Simulation summary

Formula	Space group	Theory	Remark	CBM effective mass [m₀]
potassium gold hydride (KAuH$_{2}$)	#166	TASK	-	0.65
ordered BiSeI$_{0.5}$Br$_{0.5}$	#6	DFT (LDA)	-	0.20
InAl4P2Sb3	Cm	DFT (PBEsol)	doubtful	0.33
francium cadmium chloride (FrCdCl$_{3}$)	#194	hybrid DFT (HSE06)	-	0.38
yttrium tin molybdenum oxide (Y$_{2}$SnMoO$_{8}$)	#82	r2SCAN-L	doubtful	3.84
Li$_{2}$MoOF$_{5}$	#8	vdW-DF2	doubtful	7.78
H2InI5	P1	r2SCAN+D3(BJ)	doubtful	4.22
FrScO2	I-42d	DFT (PBEsol)	-	0.31
Cu$_{2}$AlBSe$_{4}$	#82	mBEEF	-	0.17
CaBiO2Cl	Cmcm	DFT (LDA)	-	0.69
Li3PSSe3	Cm	hybrid DFT (HSE06)	doubtful	1.01
half-Heusler TiIrSb	-	AK13	-	0.69